First-principles data

HSE06 run on wurtzite AlN, Re-for-Al substitution (Re_Al), charge -1, spin 5/2, about C3v symmetry, nucleus: N with 3 Al at 1.84 to 1.85 Å and 1 Re at 2.15 Å, 2.15 Å from the atom with the most spin, mean of 3 alike finished: net p-electron spin within the atom's projector augmented-wave sphere = 0.077 electrons
HSE06 run on baddeleyite (ZrO2), C–Ga complex (C_O–Ga_Zr), charge 0, spin 1/2, on the O site with 3 Zr at a mean 2.09 Å, about C1 symmetry, nucleus: O with 4 Zr at 2.13 to 2.36 Å, 2.81 Å from the atom with the most spin (remark: this charge is never the stable one) finished: net p-electron spin within the atom's projector augmented-wave sphere = 0.011 electrons
HSE06 run on hexagonal GaN, K-for-Ga substitution (K_Ga), charge 0, spin 1, about Cs symmetry, nucleus: N with 4 Ga at 1.92 to 1.96 Å, 2.84 Å from the atom with the most spin, mean of 2 alike finished: net p-electron spin within the atom's projector augmented-wave sphere = 0.031 electrons
HSE06 run on polar orthorhombic HfO2 (space group Pca2_1), Y–Zr complex (Y_Hf–Zr_Hf), charge +1, spin 1, about C1 symmetry, nucleus: O with 3 Hf at 2.13 to 2.27 Å and 1 O at 2.34 Å, with the most spin (remark: the electron may be partly the host's own) finished: net p-electron spin within the atom's projector augmented-wave sphere = 0.495 electrons
HSE06 run on HfZrO4 (space group Pc), N on O's site next to Sc on Hf's site, polar orthorhombic phase, Hf and Zr in alternate (001) planes, charge +1, spin 1/2, on the O site with 2 Hf and 1 Zr at a mean 2.11 Å, about C1 symmetry, nucleus: O with 1 N at 1.39 Å, 1 Hf at 2.20 Å, 1 Sc at 2.27 Å and 1 Zr at 2.44 Å, 1.39 Å from the atom with the most spin finished: net p-electron spin within the atom's projector augmented-wave sphere = 0.093 electrons
HSE06 run on alpha-Al2O3 (space group R-3c), Hf on Al's site next to interstitial H, charge +1, spin 1/2, about C1 symmetry, nucleus: O with 3 Al at 1.85 to 2.00 Å and 1 Hf at 1.99 Å, 2.33 Å from the atom with the most spin (remark: this charge is never the stable one) finished: net p-electron spin within the atom's projector augmented-wave sphere = 0.016 electrons